{"compound": "diamond (C)", "method": "DFT-LDA", "energy difference ΔE with respect to the P63/mmc phase [meV per atom]": -17.46}